{"formula": "hexagonal Y166 (YMn6Sn6)", "sg": "P6/mmm", "case": "titanium at the manganese position, 1/18 substitution", "xc": "r²SCAN", "remark": "doubtful", "electronic density of states near the Fermi level (within about 0.4 eV) [states/eV per atom]": 0.629, "spin polarization near the Fermi level [%]": -40.00, "cell spin magnetic moment [μ_B]": 57.69, "maximum local spin moment [μ_B]": 3.846}
{"formula": "tetragonal CoRh", "sg": "P4mm", "xc": "HSE", "calculated E_g [eV]": 0.00}
{"formula": "hexagonal Al2MnSi", "sg": "P6_3/mmc", "case": "zinc at the aluminum position, 1/16 substitution", "xc": "r²SCAN", "electronic density of states near the Fermi level (within about 0.4 eV) [states/eV per atom]": 0.479}
{"formula": "monoclinic InAsS", "sg": "P2_1/m", "case": "silicon at the arsenic position, 1/8 substitution", "xc": "r²SCAN", "remark": "doubtful", "substitution energy E_sub [eV]": 0.72}
{"formula": "tetragonal Al6PtNi3Ru2", "sg": "P4/mmm", "case": "germanium at the aluminum position (site 1 of 3), dopant: Ge, 16.7%", "xc": "HSE", "electronic density of states near the Fermi level (within about 0.4 eV) [states/eV per atom]": 0.271}
{"formula": "AgIn8", "sg": "I4/mmm", "case": "(100) surface, 9.8 Å film", "xc": "GGA-PBEsol", "surface energy per unit area [J m⁻²]": 0.46}
{"formula": "rhombohedral CoFeMn2(11-20) surface", "sg": "R3m", "case": "slab thickness = 6.1 Å", "xc": "GGA-PBEsol", "remark": "doubtful: the cells may be in different spin or electronic states, so their differences needn't come from the stated change", "magnetization M [μ_B/atom]": 1.05}
{"formula": "orthorhombic molybdenum trioxide", "case": "manganese at the molybdenum position, dopant: Mn, 25%", "xc": "r2SCAN+rVV10", "lattice parameter a [Å]": 13.40, "lattice parameter b [Å]": 3.644, "unit cell dimension c [Å]": 3.953, "average distance from the dopant site to its 4 nearest neighbors [Å]": 1.730, "relative change in volume per atom [%]": -2.437}
{"formula": "tetragonal Pt2Ti2Mg(100) surface", "sg": "P4/mbm", "case": "slab thickness = 7.5 Å", "xc": "HSE", "remark": "doubtful: it includes the strain energy of another functional's geometry", "surface energy per unit area [J m⁻²]": 2.27}
{"formula": "tetragonal ordered AcOBr0.75Cl0.25", "sg": "I4mm", "xc": "GGA-PBEsol", "electron band mass [m₀]": 0.49}
{"formula": "MoReW2S6Se2", "case": "2D form", "xc": "BLYP", "remark": "doubtful: it includes the strain energy of another functional's geometry", "E_mix (reference: WMoS3Se and WReS3Se sheets of the same type) [meV per atom]": 1.996}
{"formula": "Ca2Ag4Al5", "sg": "Fmmm", "case": "Sn substituting for Al (site 3 of 3), 1 in 15", "xc": "SG4", "electronic density of states near the Fermi level (within about 0.4 eV) [states/eV per atom]": 0.330}